gaseous Cu(O2CH)2, name: bis(formato)copper / ωB97M-V//ωB97X-D3(BJ) (remark: not checked against measurements; the double hybrid and the other functionals disagree) / electron affinity at the fixed neutral geometry 1.44 eV / electron affinity (adiabatic, anion rearranged) 2.86 eV / E(neutral) − E(anion) at the rearranged anion geometry 4.28 eV
gaseous Ti(C5Me5)(OMe), name: methoxo(pentamethylcyclopentadienyl)titanium / B2GP-PLYP-D3(BJ)//ωB97X-D3(BJ) (remark: not checked against measurements; an electronic state is unsure) / electron affinity at the fixed neutral geometry -0.12 eV
gaseous BiI2, name: bismuth diiodide / r2SCAN-D4//ωB97X-D3(BJ) (remark: not checked against measurements; probably a little low, as the bonds to iodine come out too short) / electron affinity at the fixed neutral geometry 1.97 eV / anion VDE 3.29 eV
gaseous HfI3, name: hafnium triiodide / r2SCAN-D4//ωB97X-D3(BJ) (remark: not checked against measurements; probably a little low, as the bonds to iodine come out too short) / electron affinity at the fixed neutral geometry 1.23 eV